First-principles data

Sr7Sn3O2 (Cmmm) by r2SCAN (remark: the crystal is unstable) => energy liberated by reaction with solid Al 0.96 eV per Al atom
amorphous Al0.6La0.4O0.91N0.39 on 4H-SiC by dielectric-dependent PBE0 (remark: a learned potential made the glass) => calculated band gap of the dielectric 4.38 eV
a-Al0.7La0.3O1.5/GaN interface by r2SCAN (remark: a learned potential made the glass) => gate insulator density ρ_ins 4.08 g/cc, insulator's high-frequency relative permittivity ε_∞ 3.09
GeO2(10-10) [P3121]/ScAlN2(100) [Pmc21] [wurtzite (11-20)] interface by r2SCAN+rVV10 with HSE06 band edges => VBO (film relative to the substrate) -2.07 eV, CBO (film relative to the substrate) -0.843 eV
TiB2(0001) [P6/mmm]/GaP(110) [F-43m] stack by r2SCAN+rVV10 with HSE06 band edges (remark: this method failed a lab check: a barrier's change between two metals on one substrate) => n-type SBH 1.05 eV, p-type SBH 1.16 eV
Fm-3m SrF2(111) on P-62m CaAgAs(10-10) by r2SCAN+rVV10 => W_sep 0.871 J m⁻², shortest distance across the interface 2.19 Å, interfacial dipole -0.555 eV
MgO2H2(0001) [P-3m1]/Si3N4(10-10) [P31c] interface by r2SCAN+rVV10 with HSE06 band edges => VBO (film relative to the substrate) -2.67 eV, CBO (film relative to the substrate) -2.27 eV
GaN(110) [F-43m] with a SrTiO3(110) [Pm-3m] overlayer by r2SCAN+rVV10 => W_sep 1.52 J m⁻², shortest distance across the interface 1.85 Å, interfacial dipole -0.845 eV
TiN(001) on MgO(001) (rock salt structure) by r2SCAN+rVV10 with HSE06 band edges => n-type SBH 2.78 eV
ZrO2(101) [P42/nmc]/YVO4(100) [I41/amd] interface by r2SCAN+rVV10 with HSE06 band edges => VBO (film relative to the substrate) -0.0507 eV, CBO (film relative to the substrate) 1.19 eV
Ni3Sn4(001) [C2/m] with a BaNb4O6(001) [P4/mmm] overlayer by r2SCAN+rVV10 => W_sep 1.19 J m⁻², shortest distance across the interface 2.13 Å, work function difference (film minus the substrate) -1.65 eV
Ga0.4375In0.5625As–Al0.625Ga0.375As0.4375Sb0.5625 heterointerface (substrate: InP(110)) by HSE06 + spin-orbit coupling => CBO (second layer relative to the first layer) 0.995 eV, VBO (first layer relative to the second layer) -0.188 eV, calculated band gap E_g of the first layer 0.608 eV, calculated band gap E_g of the second layer 1.42 eV
InSe(0001) [P63/mmc]/Ag3AsSe3(11-20) [R3c] interface by r2SCAN+rVV10 with HSE06 band edges => VBO (film relative to the substrate) -1.14 eV, CBO (film relative to the substrate) -1.36 eV
LaOCl(001) [P4/nmm] with an Ir(100) [Fm-3m] overlayer by r2SCAN+rVV10 (remark: this method failed a lab check: work of separation) => W_sep 0.777 J m⁻²
CdSe–CdTe heterointerface (substrate: CdSe0.5Te0.5(001)) by HSE06 + spin-orbit coupling => CBO (second layer relative to the first layer) 0.669 eV, VBO (first layer relative to the second layer) -0.679 eV, calculated band gap E_g of the first layer 1.24 eV, calculated band gap E_g of the second layer 1.23 eV
TiN(001) in contact with ZrSiO4(100) by r2SCAN+rVV10 => film–substrate separation 2.06 Å